At the AM05 level, Ba2SrTi3O9 (space group Cmmm) shows an electron band mass of 0.55 m_0.
At the AM05 level, BaCaHf2O6 (space group P4/mmm, #123) (cell parameters taken from BaCaTi2O6) shows an electron band mass of 0.43 m_0.
According to rev-vdW-DF2, GeSc3SbSe7 (space group P3m1, #156) has an electron band mass of 0.94 m_0.
According to GGA-PBE, CsSnClIBr (space group P4/mmm, #123) (ε_[100] = -2.4%, uniaxial) has an electron band mass of 0.09 m_0.